Computed values

Task: estimate the HSE06 result for a V_O–S pair near the monoclinic HfO2(001)/amorphous SiO2 heterointerface (0.2 Å from interface 1 in m-HfO2) (remark: one site in one model; the defect moves or rebonds away from this site; includes a wider rearrangement of the stack; this method missed its lab check).
Answer: ε(+2/0) − E_VBM (monoclinic HfO2) 2.45 eV